First-principles data

Ta6Nb [C2/m, No. 12]; r2SCAN; minimum interatomic distance: 2.838 Å
HfZr2TiSe8 [C2/m, No. 12]; rev-vdW-DF2; electronic density of states near the Fermi level (within about 0.4 eV): 0.199 states/eV per atom; enthalpy of mixing ΔH_mix from the R-3m end members Hf3TiSe8 and Zr3TiSe8: 0.304 meV atom⁻¹
MgScNi [P-62m, No. 189], (10-10) slab, 12.1 Å thick; r2SCAN; calculated band-gap energy: 0.00 eV
La2Pd3Zn6 [P31m, No. 157], neutral Zn_i center, 33-atom cell, μi = μi(pure element); HSE06 (remark: doubtful: it includes the strain energy of another functional's geometry); defect formation enthalpy ΔHf: 0.88 eV
MgCoAs [Pnma, No. 62], (010) slab, 7.9 Å thick; HISS (remark: doubtful: it includes the strain energy of another functional's geometry); γ_surf: 1.15 J/m2
Hf2Ni2Au [P4/mbm, No. 127], (100) slab, 10.4 Å thick; r2SCAN; γ_surf: 2.19 J/m2
HgSbTeI [Cm, No. 8], (010) slab, 8.5 Å thick; rVV10; electron affinity (EA): 4.23 eV
Sn3Te4 [R-3m, No. 166], Bi_Sn center (site 2 of 2), 1 out of 12; rVV10; ΔE_sub: 0.08 eV